Calculated properties

Formula; Symmetry; Case; Functional; Remark; Defect formation energy E^f for a mid-gap Fermi level [eV]
SrGeTeO6; P312; interstitial Te, in the growth that favours it most; r2SCAN with HSE06 band edges; further charges may be stable; 3.64